Simulation summary

| formula | symmetry | case | theory | remark | result |
|---|---|---|---|---|---|
| Bi at the coincidence interface of Cu(111) with Al-terminated α-Al2O3(0001) | - | substituting for Cu 0.9 Å from the interface plane, one solute atom per 0.72 nm², matched at 13:4 surface cells, rotated by 13.9°, Al2O3 strained by -4.2% and -4.2% | r²SCAN | not checked against measurements; an idealized interface, with no sites tried inside the Al2O3; the cell's two interfaces act on each other across the thin layer | ΔE_seg (bulk Cu substitutional reference, negative = exothermic segregation) -1.38 eV |
| the reaction Mo(CH2CHCH2)(Cp)* → Mo(CH2CHCH2)* + (Cp)* on Mo(321) | - | - | rev-vdW-DF2 | this method puts whole depositions too far uphill | surface reaction energy ΔE, each adsorbate in its own cell -0.23 eV |
| wurtzite aluminium nitride | - | oxygen-for-nitrogen substitution, charge 0, spin 1/2, about Cs symmetry, nucleus: Al with 3 N at 1.88 to 1.94 Å and 1 O at 2.03 Å, with the most spin, mean of 2 alike | HSE | this charge is never the stable one | ²⁷Al nuclear quadrupole coupling constant (NQCC) 9.49 MHz; asymmetry of the EFG tensor 0.17; Voronoi spin population of the atom 0.199 electrons; N_s↑ − N_s↓ in the atom's PAW sphere 0.021 electrons; p-projected spin magnetization within the atom's PAW sphere 0.036 electrons; d-projected spin magnetization within the atom's PAW sphere 0.012 electrons |
| P21/c monoclinic phase of HfO2 with Ca dopants at 6.25% of cation sites and charge-neutralizing O vacancies at 3.12% of sites | - | coherent with the (001) plane of the polar phase at +2% biaxial strain, in its own most stable orientation, one SQS supercell (Hf30Ca2O62) | r²SCAN | not checked against measurements | shortest pseudocubic lattice parameter 5.135 angstrom; length of the middle pseudocubic axis 5.149 angstrom; largest pseudocubic lattice parameter 5.362 angstrom |
| 0°-aligned BN/BN bilayer (bottom layer Ab, top layer Bc) | - | vertical pressure P_z = 8 GPa, site labels in bottom-up order, uppercase anions | HSE06 on r2SCAN+rVV10 geometries | not checked against measurements | calculated energy band gap 5.7 eV |
| clean W(110) surface | - | reaction HfCp(NMe2)3 → C11H22HfN3* + H* (by C-H scission; HfCp(NMe2)3 = (cyclopentadienyl)tris(dimethylamido)hafnium) at a full inhibitor layer of 1,2,4-triazole (bound by triazole → C2H3N3*; 2.7 per nm²), in-plane cell area 1.48 nm², pressure of the gas 10 Pa | transition-state theory on optB88-vdW//r2SCAN+rVV10 | not checked against measurements; a product has no bond to the surface, and might desorb; with estimated vibrations | base-10 logarithm of the reverse rate coefficient in s⁻¹ at 250 °C 10.9 |
| hcp ruthenium metal | #194 | interstitial nitrogen atom, in the lowest-lying minimum on its diffusion path | r²SCAN | a rival form or path lies close; the same calculation in PBEsol missed its lab check | defect relaxation volume 8.1 Å^3 |
| gas-phase dissociative electron attachment e⁻ + In(OiPr)2 → In(OiPr)⁻ + OiPr | - | - | B2GP-PLYP-D3(BJ)//ωB97X-D3(BJ) | not checked against measurements | thermochemical reaction threshold ΔE(0 K) 1.10 eV |
| gas-phase ion-pair formation e⁻ + TiCl(OEt) → TiCl⁻ + OEt⁺ (rearranged) + e⁻ | - | - | r2SCAN-D4//ωB97X-D3(BJ) | not checked against measurements | thermochemical reaction threshold ΔE(0 K) 10.22 eV |
| O vacancy near the amorphous HfO2/amorphous InGaZnO4 interface | - | 0.8 Å into the amorphous InGaZnO4 from interface 1, total charge +2, reaction: H in the O vacancy + H on a nearby anion → the vacancy + H2 | r²SCAN | one path at one site in one model; not checked against measurements | E_TS − E_IS 1.43 eV; reverse barrier 0.49 eV; reaction energy 0.94 eV |
| nickel monoaluminide (NiAl) | #221 | (5 5 -1)-oriented surface, unreconstructed stepped surface with (110) terraces, edge termination ranked second in stability by PBEsol at midpoint chemical potentials, minimum coordination number 7 (on Ni), Al-deficient by 0.5 atoms per period vs. bulk and terraces | LDA on rescaled PBEsol geometries | not checked against measurements | surface formation energy (chemical potentials midway between the pure elements' limits) 2.1 J m-2 |
| gaseous MnBr(CO)2 | - | name: bromodicarbonylmanganese | PBE0-D3(BJ)//ωB97X-D3(BJ) | not checked against measurements | vertical ionization potential 7.63 eV; adiabatic ionization energy 7.17 eV; EA_v 1.39 eV |
| the gas-phase reaction Hf(N(CH3)2)3Cp + C6H5OH → Hf(OC6H5)(N(CH3)2)3 + CpH | - | second reactant: a molecular model of a phenolic hydroxyl; surface modeled: an oxidised carbon mask, or a resist | ωB97M-V//ωB97X-D3(BJ) | not checked against measurements | Δ_rH(298 K) 4.6 kJ/mol; Gibbs free energy of reaction at 100 °C and 1 bar -0.2 kJ/mol; Gibbs free energy of reaction at 200 °C and 1 bar 0.0 kJ/mol; Gibbs free energy of reaction at 300 °C and 1 bar 0.5 kJ/mol; Gibbs free energy of reaction at 400 °C and 1 bar 1.2 kJ/mol |
| the reaction CCHCHCHCCHC* → CCHCHCHC* + CHC* on Ir(111) | - | - | rev-vdW-DF2 | not checked against measurements | surface reaction energy ΔE, each adsorbate in its own cell 0.33 eV |
| CH3O/IrSi(011), Si-terminated (axes b < a < c) | - | slab area 1.57 × 10⁻¹⁴ cm² per cell | r2SCAN+rVV10//rev-vdW-DF2 | not checked against measurements; the surface itself rearranges; may be far too high, as forms that rebuild the surface were set aside | mean energy of formation per adspecies at a surface density of 12.7 nm⁻², relative to CH4(g), H2O(g) and H2(g) 0.97 eV |
| clean Si(001)-2×1 with rebonded SB steps | - | reaction SiHCl3(g) → SiCl3* + H* (dissociative adsorption) at two neighbouring rebonded atoms at a step's foot (bare Si and bare Si), 4.73 nm² cell | transition-state theory on rev-vdW-DF2//r2SCAN+rVV10 | r2SCAN+rVV10 missed its lab check on barriers; a structure isn't fully relaxed; its electronic state is in doubt; the steps were kept buckled, though a level form with spins is lower in some methods | base-10 logarithm of the per-site rate (s⁻¹, per free site) of barrier crossing from the gas at 1 Torr and 400 °C 3.8; base-10 logarithm of the per-site rate (s⁻¹, per free site) of barrier crossing from the gas at 1 Torr and 600 °C 3.4; base-10 logarithm of the per-site rate (s⁻¹, per free site) of barrier crossing from the gas at 1 Torr and 800 °C 3.1; base-10 logarithm of the per-site rate (s⁻¹, per free site) of barrier crossing from the gas at 1 Torr and 1000 °C 3.0; log10 of the surface reaction rate constant in s⁻¹, starting from the adsorbed state, at 400 °C 11.6; log10 of the surface reaction rate constant in s⁻¹, starting from the adsorbed state, at 600 °C 11.7 |
| tetragonal P42/nmc HfO2 with Er substituting 12.5% of the cation sites and charge-compensating vacancies on 3.12% of the O sites | - | no applied stress, one SQS realization with cell contents Hf28Er4O62 | HSE06 on r2SCAN+rVV10 geometries | the same calculation in r2SCAN+rVV10 missed its lab check; the tetragonal cell is distorted, and is tetragonal only on average | relative energy (polar Pca2_1 phase = 0) -5.5 meV per formula unit |
| a 5-atom Fe cluster on monolayer WSe2 | - | lowest flat-lying form | r2SCAN+rVV10 | - | minimum Fe–Fe distance within the cluster 2.29 angstrom; d_min(Se_surf) 2.48 angstrom; net Bader charge of the cluster 0.85 e; net spin magnetisation of the cluster by Hirshfeld partitioning 16.3 μ_B; adhesion energy of the cluster to the support, without cluster relaxation energy (positive = attractive) 2.66 eV |
| gaseous AlCl2(SH) | - | name: dichloro(sulfanyl)aluminium | ωB97M-V without VV10//ωB97X-D3(BJ) | not checked against measurements | average static electronic dipole polarizability 10.8 Å^3 |
| epitaxial Co strained to the in-plane lattice of Ir(110) | - | - | r2SCAN+rVV10 | - | equi-biaxial in-plane strain referenced to volume-matched fcc (110) (positive = tensile) 10.2 % |
| low-density non-crystalline InGaZnO4 (mass density 5.53 g/cm³) | - | O atom (bonded to 4 In; 3.38 Å from the defect) at an O vacancy (charge 0; the missing O was bonded to 2 In, 1 Ga and 1 Zn; nearest metals Ga at 1.4 Å, Zn at 1.6 Å, In at 2.5 Å, In at 2.9 Å and Ga at 3.1 Å) | HSE06 on r2SCAN geometries | such values missed their lab check; a learned potential made the glass | ¹⁷O C_Q 2.78 MHz |
| amorphous In-Ga-Zn oxide (In:Ga:Zn = 1:1:4) | - | O atom (bonded to 1 Ga and 3 Zn; 2.46 Å from the defect) at an O vacancy holding one H (charge -1; as H on metal; the missing O was bonded to 1 In and 3 Zn; nearest metals Zn at 1.6 Å, Zn at 1.8 Å, In at 2.0 Å, Zn at 2.1 Å and Zn at 3.5 Å) | r²SCAN | not checked against measurements; a learned potential made the glass; it may ionize in a larger cell; metals trap two of the electrons, and in HSE06 such forms are almost never as stable as charge +1; without the cell's charged background, about 0.2 eV higher per unit of positive charge; with the core hole its sign may differ | initial-state O 1s binding energy relative to the average for oxygen in the defect-free film 0.06 eV; change in the atom's initial-state O 1s binding energy on introducing the defect -0.23 eV |
| Ta3O8 | Pmma | - | rev-vdW-DF2 | open d shells are described poorly without a U; only collinear orders in a small cell were searched | net moment m per formula unit 0.79 μ_B; largest site-resolved magnetic moment 0.17 μ_B |
| amorphous HfO2 with 6.7 OH per nm² | - | reaction O-H* + Ru(EtCp)2 → O-Ru(EtCp)* + EtCpH (Ru(EtCp)2 = bis(ethylcyclopentadienyl)ruthenium) at a full inhibitor layer of bis(dimethylamino)dimethylsilane (bound by SiMe2(NMe2)2 + H* → SiC4H12N* + C2H7N; 1.7 per nm²), 1.19 nm² cell, gas at 10 Pa | transition-state theory on ωB97M-V//r2SCAN+rVV10 | not checked against measurements; a surface atom is drawn up, over an unknown barrier; an unconfirmed saddle; one patch of a glass that a learned potential made; with estimated vibrations | Arrhenius activation energy of the reaction from the adsorbed state at 250 °C 4.21 eV; log10 of the surface reaction rate constant relative to the adsorbed state, k in s⁻¹, T = 250 °C -28.1; base-10 logarithm of the reverse rate coefficient in s⁻¹ at 250 °C 7.0; log10 of the reaction probability at 250 °C -38.5 |